Computed values

PbSnSe<sub>2</sub> [R-3m, #166], +2.4% uniaxial deformation along [11-20]
functional: PBEsol
volume: 28.0 Å³/atom

ordered In<sub>0.25</sub>Ga<sub>0.75</sub>Se<sub>0.75</sub>S<sub>0.25</sub> [P3m1, #156], at a pressure of 2 GPa
functional: HSE06@PBE
calculated band gap: 1.43 eV

rutile-type MgF<sub>2</sub>, (001)-plane biaxial strain: +1%
functional: PBE
lattice constant a: 4.731 Å
lattice constant c: 3.066 Å
density: 3.015 g/cm³
mean distance to the nearest neighbour: 2.019 Å
shortest distance from Mg to its first shell of neighbours: 2.019 Å
longest distance from Mg to its first shell of neighbours: 2.031 Å
measured: unstrained MgF2 (sellaite, P42/mnm): density 3.18 g/cm³; unstrained MgF2 (tP6, P42/mnm): a = 4.62 Å

NbC [P-6m2], on the lattice of NbN
functional: PET-OMAD-S (machine-learned potential)
elastic constant C44: 94.97 GPa